First-principles data

With r2SCAN meta-GGA, we obtain for AgPS3 [C2/m] an elastic constant C46 of 2.4 GPa. With r2SCAN meta-GGA, we obtain for La2RhGe2 [C2/m] a lightness (L*) of 73, a CIELAB a* of 3, a b* value of 2 and a chroma in the CIE L*a*b* colour space of 3. With r2SCAN meta-GGA, we obtain for KAg2SbBr6 [R3] a r2SCAN band gap without spin-orbit coupling of 2.47 eV. Calculations on Rb2NaUI6 [P21/c] with r2SCAN+U yield a formation energy of -1.53 eV atom⁻¹. With r2SCAN meta-GGA, we obtain for RbMgSn [C2/m] an n-type DOS effective mass of 1.2 mₑ, a conduction band effective density of states Nc at 300 K of 3.5e+19 cm⁻³, a ΔE to next CB of 1.66 eV, a hole mass of 0.60 mₑ, a DOS effective mass m*_DOS (holes) of 1.5 mₑ and an effective density of states for holes at T = 300 K of 4.5e+19 cm⁻³. Calculations on LiTlIn2I4 [P2/m] with r2SCAN+rVV10 yield an energy separation ΔE to the next valence band of 1.84 eV. Calculations on Ba2NbSbO6 [Pmmn] with r2SCAN meta-GGA yield a r2SCAN band gap without spin-orbit coupling of 2.44 eV. Calculations on RbKPoSe4 [Cm] with r2SCAN+rVV10 yield a me* of 0.46 mₑ.